Simulation summary

crystalline NbW gate electrode on a-HfO2
functional: DFT-r2SCAN
remark: a learned potential made the glass
vacuum work function of the separated metal slab: 4.577 eV
unrelaxed work of separation: 2.904 J/m^2

crystalline HfYC2 gate electrode on a-Al2O3
functional: DFT-r2SCAN
remark: a learned potential made the glass
vacuum work function of the separated metal slab: 4.193 eV
unrelaxed work of separation: 3.816 J/m^2